With r2SCAN+rVV10, we obtain for Ag2PtBr6 in P312 a net magnetization of 0.00 μB per atom.

Calculations on NbSeBr in P6_3mc, #186 with r2SCAN+D4 yield a net magnetization of 0.00 μB per atom.

With vdW-DF-cx, we obtain for TaSnS2 in P6_3/mmc, #194 a net magnetization of 0.00 μB per atom.

With r²SCAN, we obtain for NiHf2H2 in I4/mmm, #139 (remark: the magnetic order is undecided) a net magnetization of 0.00 μB per atom.

With r²SCAN, we obtain for technetium mononitride in P6_3/mmc, #194 a net magnetization of 0.00 μB per atom.

With r²SCAN, we obtain for Mo2P3 in P-6m2 a net magnetization of 0.00 μB per atom.

Calculations on Mg2HgF6 in P-31m with r²SCAN yield a net magnetization of 0.00 μB per atom.

Calculations on CuYbGe in P6_3/mmc, #194 with BEEF-vdW yield a net magnetization of 0.00 μB per atom.

Calculations on hexagonal molybdenum ditelluride with r2SCAN+D4 yield a net magnetization of 0.00 μB per atom.

Calculations on Be2HfGe2 in P-3m1, #164 with r²SCAN yield a net magnetization of 0.00 μB per atom.

Calculations on CdCsAs in P2_13, #198 with PBE yield a net magnetization of 0.00 μB per atom.

With r2SCAN+rVV10, we obtain for Li6NBr3 in Fm-3m, #225 a net magnetization of 0.00 μB per atom.

With r2SCAN+rVV10, we obtain for BaIr in P63/mmc a net magnetization of 0.00 μB per atom.

Calculations on BaPdTe2 in Cmcm with r2SCAN+rVV10 yield a net magnetization of 0.00 μB per atom.

With r²SCAN, we obtain for CsThAu4 in R-3m a net magnetization of 0.00 μB per atom.

With r2SCAN+rVV10, we obtain for TaOI2 in C2/m, #12 a net magnetization of 0.00 μB per atom.

Calculations on Cu2TlLi2Te3 in P-4m2, #115 with r²SCAN yield a net magnetization of 0.00 μB per atom.

With r²SCAN, we obtain for Tl2SiF6 in F-43m a net magnetization of 0.00 μB per atom.

Calculations on GaMg4LiP4 in C2/m, #12 with LAK yield a net magnetization of 0.00 μB per atom.

Calculations on Tl2Ti2O5 in C2/m with r²SCAN yield a net magnetization of 0.00 μB per atom.

Calculations on alpha-NaFeO2-type HfSrN2 with r²SCAN yield a net magnetization of 0.00 μB per atom.

With r2SCAN+rVV10, we obtain for TaSeCl3 in Cmce, #64 a net magnetization of 0.00 μB per atom.

Calculations on Nb5Sb2Te2 in C2/m, #12 with r²SCAN yield a net magnetization of 0.00 μB per atom.

With r²SCAN, we obtain for HfCdN2 in R-3m, #166 a net magnetization of 0.00 μB per atom.